Simulation summary

Br incorporated on the O sublattice in monoclinic HfO₂ (P2₁/c) (substitutional on Wyckoff letter e (multiplicity 4), CN(Hf) = 3, CN(O) = 1, overall mean neighbour distance 2.19 Å) was studied in HSE06, where its distance between Br and its nearest neighbor O in the +3 charge state equals 1.98 Å and its Br off-site displacement, q = +3 equals 1.54 Å.